compound	space group	theory	result
orthorhombic Na2GeSe3	Cmc2_1, no. 36	r²SCAN+rVV10	effective hole mass m_h* along the direction of smallest mass 0.78 m0; hole effective mass in the heaviest direction 1.96 m0; splitting between the spin-up and spin-down valence band maxima 0.00 eV; energy separation to the next band at the valence band maximum 0.01 eV
Ga2S3	P63cm	r²SCAN+rVV10	effective hole mass m_h* along the direction of smallest mass 0.57 m0; splitting between the spin-up and spin-down valence band maxima 0.00 eV; energy separation to the next band at the valence band maximum 0.07 eV